Computed values

According to HSE06, an In atom (bonded to 5 O at 2.10 to 2.20 Å; 0.6 Å into the amorphous Al2O3 from the interface) in a stack of amorphous Al2O3/amorphous In3GaZn2O8 heterostructure (remark: one small model of the interface) has an intrinsic-atomic-orbital (IAO) charge of In (ground state) of 1.31 e.